[PBEsol with spin-orbit coupling] In2S2Se quintuple layer of α-In2Se3 type (S-In-Se-In-S from the top), optimized from a polar initial structure, lower metal tetrahedrally and upper metal octahedrally coordinated (remark: not checked against measurements; another form is lower than the polar one): valence band maximum relative to the vacuum above (at Γ) = -6.492 eV, conduction band minimum relative to the vacuum above (at Γ) = -5.843 eV